First-principles data

Formula, Symmetry, Case, Functional, Result, lab value
PW, "P6₃/mmc, hexagonal", -, r2SCAN meta-GGA, density of states within about 0.2 eV of the Fermi level 0.355 states/eV per atom; mean Fermi velocity 7.144 10⁵ m/s, -
CGePbSn, "P3m1, trigonal", -, LAK, density of states within about 0.2 eV of the Fermi level 0.328 states/eV per atom, -
Cl₆CuDyTl₂, "Fm-3m, cubic", -, DFT (PBEsol), density of states within about 0.2 eV of the Fermi level 0.756 states/eV per atom; spin polarisation near the Fermi level -99.95 %; largest spin moment on one atom 4.660 μB, -
NbS₂Se₂W, "P3m1, trigonal", "+2.4% equibiaxial strain in (0001), other strain components zero", GFN1-xTB (tight binding), "density of states within about 0.2 eV of the Fermi level 0.806 states/eV per atom; energy relative to the unstrained cell 10.95 meV/atom; mean in-plane stress, positive in tension 3.825 GPa", -
Hg₂STe, "R3m, rhombohedral", under uniaxial strain of +0.75% in the [11-20] direction, TPSS, density of states within about 0.2 eV of the Fermi level 0.056 states/eV per atom, -
Ga₂Zr₃, "P4/mbm, tetragonal", -, PW91, density of states within about 0.2 eV of the Fermi level 1.049 states/eV per atom, -
CdTe₂Zn, "I4/mcm, tetragonal", -, DFT (PBEsol), density of states within about 0.2 eV of the Fermi level 0.525 states/eV per atom, -
C54 TiGe2, Fddd, -1.5% biaxial strain in the (001) plane, revTPSS, density of states within about 0.2 eV of the Fermi level 0.366 states/eV per atom, -
Cu₃Li, "I4/mmm, tetragonal", "-1.5% equibiaxial strain in (110), other strain components zero", DFT (PBE), "density of states within about 0.2 eV of the Fermi level 0.304 states/eV per atom; mean Fermi velocity 8.926 10⁵ m/s; energy relative to the unstrained cell 4.112 meV/atom; mean in-plane stress, positive in tension -3.555 GPa", -
NiCo5Pd2, P3m1, -3% biaxial strain in the (0001) plane, r2SCAN meta-GGA, density of states within about 0.2 eV of the Fermi level 0.758 states/eV per atom; spin polarisation near the Fermi level -60.77 %; largest spin moment on one atom 1.979 μB, -
NTa, "P-6m2, hexagonal", fixed VN cell, DFT (PBE), density of states within about 0.2 eV of the Fermi level 0.078 states/eV per atom; shear modulus (Hill average) 400.8 GPa; Young's modulus (Hill average) 1039 GPa; elastic constant C11 1234 GPa; elastic constant C12 661.9 GPa; elastic constant C13 554.3 GPa, unstrained NTa (hcp): Young's modulus 575.6 GPa
LaMn2Ge2C, P4/mmm, -, TPSS, density of states within about 0.2 eV of the Fermi level 0.608 states/eV per atom; spin polarisation near the Fermi level -7.92 %; largest spin moment on one atom 0.702 μB, -